First-principles data

formula & space group & system & functional & remark & result \\
\hline
MgGeO$_3$ & No. 11 & +2.4% biaxial strain in the (001) plane & rVV10 & - & strain energy 10.15 meV atom⁻¹; average in-plane stress (tensile positive) 5.388 GPa \\
Hg$_2$Cd$_4$S$_4$TeSe & No. 1 & +1.5% biaxial strain in the (001) plane & DFT-r2SCAN & - & strain energy 3.127 meV atom⁻¹; average in-plane stress (tensile positive) 1.208 GPa \\
AcSr$_2$NaTe$_2$Se$_2$ & No. 10 & +1% uniaxial strain along [010] & PET-OMat-S (machine-learned potential) & - & strain energy 0.597 meV atom⁻¹; σ (uniaxial, tension positive) 0.549 GPa \\
VYO$_4$ & No. 141 & +1.5% shear strain between [001] and [100] & DFT-PBEsol & - & strain energy 0.423 meV atom⁻¹; τ$_{shear}$ 0.687 GPa \\
greenockite (CdS) & - & +1.5% biaxial strain in the (11-20) plane & DFT-PBEsol & - & strain energy 2.806 meV atom⁻¹; average in-plane stress (tensile positive) 1.240 GPa \\
Ga3AlP2As2 & P3m1 & +1.6% uniaxial strain along [1-100] & DFT-r2SCAN & - & strain energy 2.295 meV atom⁻¹; σ (uniaxial, tension positive) 2.134 GPa \\
BiO$_2$ & No. 15 & -0.8% uniaxial strain along [100] & DFT-r2SCAN & - & strain energy 0.464 meV atom⁻¹; σ (uniaxial, tension positive) -1.281 GPa \\
Mg$_5$S$_3$SeTe & No. 44 & +6.75% shear strain between [100] and [010] & PET-OMat-S+D3(BJ) (machine-learned potential) & - & strain energy 3.812 meV atom⁻¹; τ$_{shear}$ 0.739 GPa \\
Cu$_2$Hf & No. 191 & +2.25% biaxial strain in the (0001) plane, other dimensions held & DFT-HSE06 & doubtful & strain energy 15.10 meV atom⁻¹ \\
tetradymite-type Sb$_2$SeTe$_2$ & - & +2.25% shear strain between [1-100] and [0001] & PET-OMAD-S+D3(BJ) (machine-learned potential) & - & strain energy 1.565 meV atom⁻¹; τ$_{shear}$ 0.765 GPa \\
cinnabar (HgS) & No. 154 & +1.5% shear strain between [0001] and [1-100] & rVV10 & - & strain energy 0.316 meV atom⁻¹; τ$_{shear}$ 0.271 GPa \\
Ca2Si & Fm-3m & +3% uniaxial strain along [001] & DFT (LDA) & - & strain energy 6.418 meV atom⁻¹; σ (uniaxial, tension positive) 2.435 GPa \\
Pb$_2$CdS$_3$ & No. 71 & +0.8% biaxial strain in the (001) plane & DFT-PBEsol & - & strain energy 1.056 meV atom⁻¹; average in-plane stress (tensile positive) 0.887 GPa \\
ordered ScTe$_{0.5}$S$_{0.5}$ & No. 160 & +2% biaxial strain in the (11-20) plane & PET-OMat-S (machine-learned potential) & - & strain energy 8.695 meV atom⁻¹; average in-plane stress (tensile positive) 3.116 GPa \\
delafossite CuAlO2 & R-3m & -1% uniaxial strain along [0001] & DFT-r2SCAN & - & strain energy 1.918 meV atom⁻¹; σ (uniaxial, tension positive) -5.782 GPa \\
Bi$_4$CdZnSr$_4$ & No. 8 & +3.6% biaxial strain in the (001) plane, other dimensions held & PBE0 & - & strain energy 22.82 meV atom⁻¹; average in-plane stress (tensile positive) 2.663 GPa \\
SnMgO$_3$ & No. 11 & +1.5% biaxial strain in the (001) plane & optB88-vdW & - & strain energy 2.272 meV atom⁻¹; average in-plane stress (tensile positive) 1.898 GPa \\
InGaBP3 & P3m1 & -0.5% biaxial strain in the (0001) plane & DFT-PBEsol & - & strain energy 0.604 meV atom⁻¹; average in-plane stress (tensile positive) -0.876 GPa \\
Ga2Se2Te & I41md & -0.5% uniaxial strain along [001] & DFT-PBEsol & - & strain energy 0.081 meV atom⁻¹; σ (uniaxial, tension positive) -0.185 GPa \\
ordered Sr$_{0.5}$Ca$_{0.5}$Br & No. 166 & -3% uniaxial strain along [1-100] & PET-OMat-S (machine-learned potential) & - & strain energy 2.115 meV atom⁻¹; σ (uniaxial, tension positive) -0.522 GPa \\
Zn$_3$HgSTe$_3$ & No. 156 & +2.4% biaxial strain in the (10-10) plane & Stillinger-Weber (force field) & - & strain energy 8.303 meV atom⁻¹; average in-plane stress (tensile positive) 2.001 GPa \\
GaAl2N3 & Imm2 & -0.75% uniaxial strain along [001] & MACE-MPA-0 (machine-learned potential) & - & strain energy 0.320 meV atom⁻¹; σ (uniaxial, tension positive) -1.237 GPa \\
In2O3 & Pbcn & -1.5% biaxial strain in the (010) plane & DFT-PBEsol & - & strain energy 5.021 meV atom⁻¹; average in-plane stress (tensile positive) -4.423 GPa \\
1T-HfS$_2$ & - & +2% uniaxial strain along [1-100] & MACE-MPA-0+D3(BJ) (machine-learned potential) & - & strain energy 3.785 meV atom⁻¹; σ (uniaxial, tension positive) 2.786 GPa \\